First-principles data

We ran r²SCAN with spin–orbit coupling on holes in Lu2O2S (P-3m1) and found that its thermopower S with 1e+18 carriers/cm³ at 300 K is 579 μV/K, its thermopower S with 1e+19 carriers/cm³ at 300 K is 383 μV/K, its thermopower S with 1e+20 carriers/cm³ at 300 K is 204 μV/K and its thermopower S with 1e+21 carriers/cm³ at 300 K is 65 μV/K.
We ran HSE06 with spin–orbit coupling on mobile electrons in orthorhombic antiperovskite Ca₃GeO (Pnma) and found that its thermopower S with 1e+18 carriers/cm³ at 300 K is -369 μV/K, its thermopower S with 1e+19 carriers/cm³ at 300 K is -183 μV/K and its thermopower S with 1e+20 carriers/cm³ at 300 K is -62 μV/K.
When mobile electrons in Rh1 Sb1 Zr1 (F-43m) is calculated with HSE06 with spin–orbit coupling, the thermopower S with 1e+18 carriers/cm³ at 300 K is -647 μV/K, the thermopower S with 1e+19 carriers/cm³ at 300 K is -449 μV/K, the thermopower S with 1e+20 carriers/cm³ at 300 K is -254 μV/K and the thermopower S with 1e+21 carriers/cm³ at 300 K is -88 μV/K.
When holes in Ge4Se3S (P-1) is calculated with r²SCAN with spin–orbit coupling (remark: The undoped crystal's own electrons and holes change the coefficient by 10 μV/K or more up to 10¹⁸ per cm³ at 900 K, and the second set's often at heavier doping and lower temperature too. Those values hang on the gap, and on giving electrons and holes the same relaxation time. r2SCAN usually makes a gap too narrow. HSE06 gives these bands a gap of 1.43 eV), the thermopower S with 1e+18 carriers/cm³ at 300 K is 528 μV/K, the thermopower S with 1e+19 carriers/cm³ at 300 K is 332 μV/K, the thermopower S with 1e+20 carriers/cm³ at 300 K is 160 μV/K and the thermopower S with 1e+21 carriers/cm³ at 300 K is 56 μV/K.
We ran HSE06 with spin–orbit coupling on p-type transport in O4 Rh1 Sb1 (I4₁md) and found that its thermopower S with 1e+18 carriers/cm³ at 300 K is 744 μV/K, its thermopower S with 1e+19 carriers/cm³ at 300 K is 546 μV/K, its thermopower S with 1e+20 carriers/cm³ at 300 K is 349 μV/K and its thermopower S with 1e+21 carriers/cm³ at 300 K is 165 μV/K.
We ran r²SCAN with spin–orbit coupling on p-type transport in Ga1 O6 Sc3 (R-3) and found that its thermopower S with 1e+18 carriers/cm³ at 300 K is 734 μV/K, its thermopower S with 1e+19 carriers/cm³ at 300 K is 536 μV/K, its thermopower S with 1e+20 carriers/cm³ at 300 K is 339 μV/K and its thermopower S with 1e+21 carriers/cm³ at 300 K is 156 μV/K.
When mobile electrons in Hf1 O8 Zr3 (P1) is calculated with r²SCAN with spin–orbit coupling, the thermopower S with 1e+18 carriers/cm³ at 300 K is -699 μV/K, the thermopower S with 1e+19 carriers/cm³ at 300 K is -502 μV/K, the thermopower S with 1e+20 carriers/cm³ at 300 K is -309 μV/K and the thermopower S with 1e+21 carriers/cm³ at 300 K is -141 μV/K.
When p-type transport in mercuric sulfate (Pmn2₁) is calculated with r²SCAN with spin–orbit coupling, the thermopower S with 1e+18 carriers/cm³ at 300 K is 702 μV/K, the thermopower S with 1e+19 carriers/cm³ at 300 K is 504 μV/K, the thermopower S with 1e+20 carriers/cm³ at 300 K is 308 μV/K and the thermopower S with 1e+21 carriers/cm³ at 300 K is 127 μV/K.
We ran r²SCAN with spin–orbit coupling on p-type transport in aphthitalite (tripotassium sodium disulfate) (remark: The holes are so heavy that they may hop rather than move in bands, which the calculation assumes) and found that its thermopower S with 1e+18 carriers/cm³ at 300 K is 815 μV/K, its thermopower S with 1e+19 carriers/cm³ at 300 K is 617 μV/K, its thermopower S with 1e+20 carriers/cm³ at 300 K is 418 μV/K and its thermopower S with 1e+21 carriers/cm³ at 300 K is 218 μV/K.
We ran r²SCAN with spin–orbit coupling on holes in Be2Ge2AsP3 (C2) (remark: The undoped crystal's own electrons and holes change the coefficient by 10 μV/K or more up to 10¹⁸ per cm³ at 900 K, and the second set's often at heavier doping and lower temperature too. Those values hang on the gap, and on giving electrons and holes the same relaxation time. r2SCAN usually makes a gap too narrow. HSE06 gives these bands a gap of 1.44 eV) and found that its thermopower S with 1e+18 carriers/cm³ at 300 K is 436 μV/K, its thermopower S with 1e+19 carriers/cm³ at 300 K is 255 μV/K, its thermopower S with 1e+20 carriers/cm³ at 300 K is 120 μV/K and its thermopower S with 1e+21 carriers/cm³ at 300 K is 39 μV/K.
We ran HSE06 with spin–orbit coupling on p-type transport in Hf1 In2 S3 (P2₁/m) and found that its thermopower S with 1e+18 carriers/cm³ at 300 K is 68 μV/K, its thermopower S with 1e+19 carriers/cm³ at 300 K is 222 μV/K and its thermopower S with 1e+20 carriers/cm³ at 300 K is 78 μV/K.
We ran r²SCAN with spin–orbit coupling on mobile electrons in Ge1 O4 Sn1 (Cmmm) and found that its thermopower S with 1e+18 carriers/cm³ at 300 K is -304 μV/K, its thermopower S with 1e+19 carriers/cm³ at 300 K is -129 μV/K and its thermopower S with 1e+20 carriers/cm³ at 300 K is -34 μV/K.
We ran HSE06 with spin–orbit coupling on holes in SrNiC2 (Amm2) and found that its thermopower S with 1e+18 carriers/cm³ at 300 K is 471 μV/K, its thermopower S with 1e+19 carriers/cm³ at 300 K is 278 μV/K, its thermopower S with 1e+20 carriers/cm³ at 300 K is 119 μV/K and its thermopower S with 1e+21 carriers/cm³ at 300 K is 47 μV/K.
When p-type transport in scandium selenite (P6₃/m) is calculated with r²SCAN with spin–orbit coupling (remark: The holes are so heavy that they may hop rather than move in bands, which the calculation assumes), the thermopower S with 1e+18 carriers/cm³ at 300 K is 770 μV/K, the thermopower S with 1e+19 carriers/cm³ at 300 K is 572 μV/K, the thermopower S with 1e+20 carriers/cm³ at 300 K is 373 μV/K and the thermopower S with 1e+21 carriers/cm³ at 300 K is 171 μV/K.
We ran HSE06 with spin–orbit coupling on p-type transport in Hg1 Mg1 S2 (P3m1) and found that its thermopower S with 1e+18 carriers/cm³ at 300 K is 590 μV/K, its thermopower S with 1e+19 carriers/cm³ at 300 K is 392 μV/K, its thermopower S with 1e+20 carriers/cm³ at 300 K is 202 μV/K and its thermopower S with 1e+21 carriers/cm³ at 300 K is 57 μV/K.
We ran HSE06 with spin–orbit coupling on mobile electrons in Mg3 O8 Ta2 (C2/c) (remark: The electrons are so heavy that they may hop rather than move in bands, which the calculation assumes) and found that its thermopower S with 1e+18 carriers/cm³ at 300 K is -756 μV/K, its thermopower S with 1e+19 carriers/cm³ at 300 K is -558 μV/K, its thermopower S with 1e+20 carriers/cm³ at 300 K is -360 μV/K and its thermopower S with 1e+21 carriers/cm³ at 300 K is -163 μV/K.
When mobile electrons in löllingite (iron diarsenide) is calculated with HSE06 with spin–orbit coupling, the thermopower S with 1e+18 carriers/cm³ at 300 K is -585 μV/K, the thermopower S with 1e+19 carriers/cm³ at 300 K is -388 μV/K, the thermopower S with 1e+20 carriers/cm³ at 300 K is -198 μV/K and the thermopower S with 1e+21 carriers/cm³ at 300 K is -61 μV/K.
We ran HSE06 with spin–orbit coupling on p-type transport in N1 Sb1 Sr4 Te1 (Cmcm) and found that its thermopower S with 1e+18 carriers/cm³ at 300 K is 425 μV/K, its thermopower S with 1e+19 carriers/cm³ at 300 K is 239 μV/K, its thermopower S with 1e+20 carriers/cm³ at 300 K is 97 μV/K and its thermopower S with 1e+21 carriers/cm³ at 300 K is 36 μV/K.
We ran r²SCAN with spin–orbit coupling on p-type transport in Be17 Nb2 (R-3m) (remark: The undoped crystal's own electrons and holes change the coefficient by 10 μV/K or more up to 10²¹ per cm³ at 300 K, up to 10²¹ at 600 K and up to 10²¹ at 900 K, and the second set's often at heavier doping and lower temperature too. Those values hang on the overlap, and on giving electrons and holes the same relaxation time) and found that its thermopower S with 1e+18 carriers/cm³ at 300 K is 4 μV/K, its thermopower S with 1e+19 carriers/cm³ at 300 K is 4 μV/K, its thermopower S with 1e+20 carriers/cm³ at 300 K is 4 μV/K and its thermopower S with 1e+21 carriers/cm³ at 300 K is 1 μV/K.
We ran r²SCAN with spin–orbit coupling on p-type transport in clinopyroxene zinc metasilicate (C2/c) and found that its thermopower S with 1e+18 carriers/cm³ at 300 K is 697 μV/K, its thermopower S with 1e+19 carriers/cm³ at 300 K is 499 μV/K, its thermopower S with 1e+20 carriers/cm³ at 300 K is 308 μV/K and its thermopower S with 1e+21 carriers/cm³ at 300 K is 150 μV/K.
We ran HSE06 with spin–orbit coupling on mobile electrons in Li5 O5 Sb1 (C2/m) and found that its thermopower S with 1e+18 carriers/cm³ at 300 K is -416 μV/K, its thermopower S with 1e+19 carriers/cm³ at 300 K is -224 μV/K and its thermopower S with 1e+20 carriers/cm³ at 300 K is -75 μV/K.
We ran HSE06 with spin–orbit coupling on mobile electrons in As3 In1 O9 (Cc) and found that its thermopower S with 1e+18 carriers/cm³ at 300 K is -395 μV/K, its thermopower S with 1e+19 carriers/cm³ at 300 K is -205 μV/K and its thermopower S with 1e+20 carriers/cm³ at 300 K is -65 μV/K.
We ran HSE06 hybrid DFT on mobile electrons in Cu1 Sm1 Sn1 (P6₃mc) and found that its thermopower S with 1e+18 carriers/cm³ at 300 K is -13 μV/K, its thermopower S with 1e+19 carriers/cm³ at 300 K is -13 μV/K, its thermopower S with 1e+20 carriers/cm³ at 300 K is -14 μV/K and its thermopower S with 1e+21 carriers/cm³ at 300 K is -14 μV/K.
We ran r²SCAN with spin–orbit coupling on p-type transport in cubic yttrium oxyfluoride (F-43m) and found that its thermopower S with 1e+18 carriers/cm³ at 300 K is 874 μV/K, its thermopower S with 1e+19 carriers/cm³ at 300 K is 676 μV/K, its thermopower S with 1e+20 carriers/cm³ at 300 K is 478 μV/K and its thermopower S with 1e+21 carriers/cm³ at 300 K is 286 μV/K.